DFT results

Within r2SCAN, SmPd2Ga2 in I4/mmm (-2.4% uniaxial strain along [100], other dimensions held) is found to have a calculated band gap E$_{g}$ of 0.00 eV.

Within WC, hexagonal Hf$_{2}$TaNbN$_{4}$ in P-6m2, No. 187 (remark: doubtful: it includes the strain energy of another functional's geometry) is found to have an E$_{form}$ of -1.53 eV per atom.